Simulation summary

1. amorphous form of InGaZnO<sub>4</sub>, In atom (bonded to 6 O; 3.62 Å from the defect) at interstitial H (charge -1; as H on metal; nearest metals Zn at 1.7 Å, Zn at 1.7 Å, In at 2.6 Å, Ga at 3.3 Å and Zn at 3.3 Å): r²SCAN (remark: not checked against measurements; a learned potential made the glass; usually not the lowest form at this charge; without the cell's charged background, about 0.2 eV higher per unit of positive charge; with the core hole its sign may differ) In 1s binding energy shift in the initial-state approximation, relative to the In mean in the pristine film -0.19 eV, initial-state In 1s core-level binding energy shift relative to the same atom in the defect-free structure 0.01 eV
2. the reaction CH3* → CH2* + H* on Rh(111) precovered with 6.0 CH3 per nm², 1.01 nm² cell: harmonic transition-state theory on r2SCAN+rVV10//rev-vdW-DF2 (remark: the same calculation in rev-vdW-DF2 missed its lab check on clean surfaces' barriers; the search may have missed a lower arrangement of the layer; the slab's lower magnetic state isn't used) log10 k<sub>fwd</sub> (s⁻¹) at 200 °C 8.3, log10 k<sub>fwd</sub> (s⁻¹) at 300 °C 9.1, log10 k<sub>fwd</sub> (s⁻¹) at 400 °C 9.7, base-10 logarithm of the per-site reverse rate constant in s⁻¹ at 300 °C and unit coverages 7.5
3. O-atom loss on electron ionization of gaseous RuO(OH)<sub>2</sub> (products: Ru(OH)<sub>2</sub>⁺ + O + 2 e⁻): B2GP-PLYP-D3(BJ)//ωB97X-D3(BJ) (remark: not checked against measurements; a ground state's spin is unsure) thermochemical onset at 0 K 13.54 eV
4. TeBr(NH<sub>2</sub>) → TeBr + NH<sub>2</sub> (gas phase): B2GP-PLYP-D3(BJ)//ωB97X-D3(BJ) (remark: not checked against measurements) energy required to break the bond at T = 0 K 2.26 eV
5. amorphous phase of In-Ga-Zn-O with 1:4:1 cation stoichiometry, Ga atom (with a share of the trapped electrons; neighbours O at 1.90, 1.91 and 1.98 Å; nearest metal Ga at 2.67 Å; 1.31 Å from the defect) at an O vacancy (charge 0; the missing O was bonded to 1 In and 2 Ga; nearest metals Ga at 1.3 Å, Ga at 1.7 Å, In at 2.5 Å, Ga at 3.1 Å and Ga at 3.4 Å): LAK ΔSCF on r2SCAN geometries (remark: not checked against measurements; a learned potential made the glass) gallium 2p core-level binding energy minus its mean value in the film without defects -0.04 eV
6. wurtzite AlN [P63mc], Ag on Al's site, in its lowest form at each charge: r²SCAN (remark: not checked against measurements) defect relaxation volume in charge state -1 at E<sub>F</sub> = E<sub>VBM</sub> 9.7 Å³, relaxation volume (charge state -1, electron reservoir at the CBM) 2.9 Å³, slope of defect formation energy vs. (001) biaxial tensile strain, charge state -1, Fermi level at VBM -341 meV/%, strain coefficient of the formation energy for uniaxial stress along [100], tension positive, charge state q = -1, E<sub>F</sub> = VBM -122 meV/%
7. Cl adsorbed on clean Ag(111), coverage 20.8 nm⁻², reaction Cl(g) → Cl(surface), 0.86 nm² cell: RPBE//r2SCAN+rVV10 (remark: r2SCAN+rVV10 missed its lab check; a rebuilt layer, which a real surface needn't reach) coverage-averaged reaction energy, 0 → this coverage -2.10 eV
8. Mo native oxide, modeled as a-MoO<sub>3</sub> with 4.1 OH/nm², reaction [C6H6N]* + MoCl5 → Cl* + [C6H6N]MoCl4 at a full inhibitor layer of aniline (bound by aniline + OH* → C6H6N* + H2O; 2.7 per nm²), less one molecule per cell,, 1.46 nm² cell, gas at 10 Pa: transition-state theory on r2SCAN+rVV10 (remark: not checked against measurements; a structure isn't fully relaxed; an inhibitor lifts off the surface, over an unknown barrier; from a constrained structure, not a true saddle; its electronic state is in doubt; one patch of a glass that a learned potential made; with estimated vibrations) Arrhenius E<sub>a</sub> of the reaction from the adsorbed state at 400 °C 1.06 eV, log10 A (s⁻¹), reaction from the adsorbed state, 400 °C 13.2, decadic logarithm of the rate coefficient in s⁻¹ for reaction out of the adsorbed state at 400 °C 5.3, log10 of the fraction of impinging molecules that react at 400 °C -0.1
9. gas-phase dissociation Ni(CO)3(SMe2)⁻ (in loosely held pieces) → Ni(CO)3⁻ + Me2S: ωB97M-V//ωB97X-D3(BJ) (remark: not checked against measurements; the double hybrid and the other functionals disagree) D(0 K) 0.26 eV
10. gas-phase reaction HfCpCl3 + Si(OCH3)(OSiH3)3 → Hf(OSi(OSiH3)3)Cl3 + cyclo[CH(CH3)CHCHCHCH], second reactant: a molecular model of a methoxy group; surface modeled: silica: transition-state theory with Eckart tunneling on ωB97M-V//ωB97X-D3(BJ) (remark: not checked against measurements; another of the model's groups binds in the highest saddle, which may lie too low) common logarithm of the limiting high-pressure reaction probability per collision at 100 °C -42.0, common logarithm of the limiting high-pressure reaction probability per collision at 200 °C -34.9, common logarithm of the limiting high-pressure reaction probability per collision at 300 °C -30.2, common logarithm of the limiting high-pressure reaction probability per collision at 400 °C -26.9
11. RuTi [Pm-3m], cobalt substituting for ruthenium (Co<sub>Ru</sub>): PBEsol on r2SCAN geometries (remark: not checked against measurements) solution energy of Co relative to bulk Co and bulk Ru 0.87 eV
12. bare anatase TiO2(101), ordered monolayer of the phosphonic acid C11H25O3P (R-PO(OH)2 → RPO3H* + H*, R = undecyl, H* on a surface anion): r2SCAN+rVV10 on rev-vdW-DF2 geometries (remark: not checked against measurements; a small difference, which magnifies errors; at one density or more, protons moved, so the layer isn't quite the equation's product) reaction energy per additional molecule as coverage goes from 3.45 to 5.17 nm⁻² (negative if favourable) -2.4 eV
13. an isolated pair of neutral F and Ga atoms, lowest electronic state found, relative to the separate atoms: scalar-relativistic PBE0 (remark: not checked against measurements) interaction energy at a separation of 1 Å 35.37 eV, interaction energy at a separation of 1.1 Å 17.58 eV, interaction energy at a separation of 1.2 Å 7.038 eV, interaction energy at a separation of 1.3 Å 0.909 eV, interaction energy at a separation of 1.4 Å -2.574 eV, interaction energy at a separation of 1.5 Å -4.476 eV
14. α-As2Te3 [C2/m], Hf on As's site, on the 4i site with 6 Te neighbours at a mean 2.87 Å: HSE (remark: this method missed its lab check) most positive stable charge state 1 e, lowest stable charge state 0.00 e
15. aqueous reaction Si(NH<sub>2</sub>)<sub>3</sub>-NHSiH<sub>3</sub> + H<sub>2</sub>PO<sub>4</sub>⁻ (Si–N scission, SiN_x cluster model), 3 further explicit waters, etchant at 1 mol/L, associative path: PBE0-D3(BJ)/SMD//B3LYP-D4 (remark: this method missed its lab check) product-complex free energy at 25 °C, referenced to the free reactants -29.4 kJ/mol
16. fluorinated (-111) facet of m-HfO<sub>2</sub> (θ_F = 18.3 nm⁻²), surface F atom (bonded to 2 Hf; 3.0 Å below the adsorbate-free surface's top heavy atom) beside intact adsorbed acetylacetone (enol), coverage 0.76 per nm²: r2SCAN ΔSCF on r2SCAN+rVV10 geometries (remark: its lab check passed, but had no case like this; the surface is metastable, as it has a lower form; a bond of the surface opens) F 1s XPS peak position on a binding-energy scale zeroed at the adsorbate-free surface's vacuum level and calibrated with one measured line 693.38 eV
17. amorphous SiO2, reaction Si-O + NH3 → Si-NH2 + H-O of one molecule with one Si-O bond, mean over 3 typical bonds: rev-vdW-DF2 on r2SCAN+rVV10 geometries (remark: barely checked against measurements; a learned potential made the glass; probably about 0.2 eV too low, to judge by coupled cluster on molecules; at some sites it includes the molecule's move from another atom, where it may react more easily) barrier to reaction from the molecule's energetically most favourable state beside the bond 1.94 eV
18. amorphous ZrO2 between TiN(001) electrodes with 5.2 more O per nm², mean line of the regular Ti atoms inside the electrode in a stack: LAK ΔSCF on r2SCAN geometries (remark: one small model of the interface) Ti 2p3/2 BE (vs. E<sub>F</sub>, calibrated to one measured line) 454.96 eV
19. Cu(111) (A1)/Ru(0001) (A3) heterojunction, listed from the bottom up, matched at 16:13 surface cells, strained by up to 1.9%, each crystal's close-packed rows turned from the last one's by 14°: r²SCAN (remark: this method missed its lab check; an idealized interface) W<sub>ad</sub> of the Cu/Ru interface with Cu below 3.44 J/m²
20. RuAl (ruthenium aluminide) [Pm-3m], crystal surface cut parallel to the (2 2 -1) plane, unreconstructed, vicinal to (110), second lowest-energy edge termination in PBEsol at midway chemical potentials, whose least coordinated atom is Ru with 7 neighbours, with 0.5 fewer Al atoms per period than the crystal and its terraces would have: RPBE on rescaled PBEsol geometries (remark: not checked against measurements) workfunction 4.56 eV
21. gas-phase dissociation Mo(NtBu)2(NMe2)2⁻ → Mo(NtBu)(NMe2)2 + NtBu⁻: ωB97M-V//ωB97X-D3(BJ) (remark: not checked against measurements; a ground state's spin is unsure) D(0 K) 4.94 eV
22. gaseous Fe(CO)4(PH3), name: tetracarbonyl(phosphine)iron: ωB97M-V//ωB97X-D3(BJ) (remark: not checked against measurements; the double hybrid and the other functionals disagree) vertical IP 7.74 eV, adiabatic ionization energy 6.77 eV, EA (adiabatic, anion made up of loosely associated fragments) 0.93 eV
23. Cu<sub>2</sub>O(100) with 5.6 bridging OH/nm² (model of native copper oxide), bis(ethylcyclopentadienyl)ruthenium adsorbed on a full inhibitor layer of bis(dimethylamino)dimethylsilane (bound by SiMe2(NMe2)2 + H* → SiC4H12N* + C2H7N; 1.4 per nm²), less one molecule per cell,, 1.43 nm² cell: HSE06-D3(BJ)//r2SCAN+rVV10 (remark: not checked against measurements) molecular ΔE<sub>ads</sub> (negative for binding) -1.44 eV
24. single Mg atom on suspended h-BN monolayer with a tetravacancy centred on one N whose 6 edge atoms are substituted by O, where it lands, in a periodic sheet of 68 atoms: r2SCAN+rVV10 E<sub>HOMO</sub> − E<sub>vac</sub> (atom side) -4.16 eV, LUMO energy relative to the vacuum level on the atom's side -1.11 eV
25. gas-phase reaction Mo(OiPr)6 + H2O → Mo(OH)(OiPr)5 + iPrOH: ωB97M(2)//PBE0-D3(BJ) (remark: not checked against measurements) 298 K reaction enthalpy 20.8 kJ/mol
26. Ni5Al3 [Cmmm], with the a axis shorter than b: GGA-PBEsol (remark: not checked against measurements) dimensionless electron–phonon coupling λ<sub>el</sub>-ph 0.188, transport electron-phonon coupling constant λ<sub>tr</sub> along a 0.213, transport e-ph coupling strength in the b direction, λ<sub>tr</sub>,b 0.209, λ<sub>tr</sub>,c 0.193, Allen-Dynes logarithmic average phonon frequency 20.9 meV
27. β-Si<sub>3</sub>N<sub>4</sub>(0001) precovered with 6.0 F/nm² and 6.0 NH/nm², with 0.7 N/nm² each then replaced by 3 F, removal of one surface atom as SiF4(g), 1.50 nm² cell: RPBE//r2SCAN+rVV10 (remark: not checked against measurements; a rebuilt layer, which a real surface needn't reach; an upper bound) lowest removal energy found among the sites, with any ligands supplied by the surface 2.86 eV
28. GaAs [F-43m], Bi on As's site at the intrinsic stacking fault on (111), charge 0, relative to its site in the bulk: r2SCAN (VASP) (remark: not checked against measurements) site energy E<sub>site</sub> in hexagonal (ABA) stacking at a distance of 0.4 Å from the central plane of the fault in the anion-face direction -0.036 eV, site energy ΔE in a hexagonal (h) stacking environment, 2.9 Å from the centre of the planar defect towards the cation-terminated face -0.028 eV, relative defect energy ΔE at a cubic (k) site 3.7 Å from the fault mid-plane towards the anion-polar face -0.006 eV, relative defect energy ΔE at a cubic (k) site 10.2 Å from the fault mid-plane towards the anion-polar face 0.000 eV
29. interstitially incorporated Ru in amorphous HfO<sub>2</sub>, charge +2, Fermi level at mid-gap, mean over cells' lowest sites: PBEsol on r2SCAN geometries (remark: not checked against measurements; a learned potential made the glass) dissolution energy relative to bulk Ru 2.75 eV, solution energy referenced to the isolated Ru atom -5.02 eV
30. Al<sub>3</sub>Ti (titanium trialuminide) [I4/mmm], unsupported (112) film with a thickness of 0.46 nm, made, D022 structure, 2 atomic layers: RPBE on rescaled r2SCAN geometries (remark: functionals differ widely on its moments) max. site magnetic moment 0.00 μB
31. gaseous ZnH(OiPr), name: hydrido(isopropoxo)zinc: PBE0-D3(BJ)//ωB97X-D3(BJ) (remark: not checked against measurements) vertical IP 9.28 eV, adiabatic ionization energy 8.86 eV
32. gaseous FeCl, name: iron monochloride: CCSD(T)//ωB97X-D3(BJ) (remark: not checked against measurements; a ground state's spin is unsure) vertical IP 8.16 eV, adiabatic ionization energy 8.01 eV, vertical electron affinity 1.60 eV, electron affinity (adiabatic) 1.64 eV